With GGA-PBE, we obtain for Ga$_8$Co$_4$Y (space group No. 139) a lattice parameter a of 8.524 Å and a unit-cell edge length c of 5.177 Å.

With PBE+D3(BJ), we obtain for ordered W$_{0.5}$Mo$_{0.5}$Se$_2$ (space group No. 31) a mass density of 8.135 g/cc, a mean NN distance of 2.542 Å, a lattice parameter a of 3.280 Å, a cell parameter along the b axis of 5.917 Å, a unit-cell edge length c of 12.53 Å and a mean bond length between the Se site and its 3 nearest neighbours of 2.566 Å.

With SevenNet-l3i5+D3(BJ) (machine-learned potential), we obtain for zinc metasilicate (ZnSiO$_3$) (space group No. 44) (uniaxially strained by +2.4% along [100]) an E$_{strain}$ of 5.562 meV/atom and a uniaxial tensile stress (negative in compression) of 8.254 GPa.

With PET-OMat-S (machine-learned potential), we obtain for Ti$_2$SiV (space group No. 123) a V/N of 15 Å3/atom.